{"formula": "CrH2F2", "sg": "C2/m", "xc": "r²SCAN+U+rVV10", "mean spins with what they induce (Cr) [μB]": 4}
{"formula": "GaV₈", "sg": "Fmmm", "xc": "r2SCAN", "mean Bader charge (V) [e]": 0.13, "mean Bader charge (Ga) [e]": -1.01}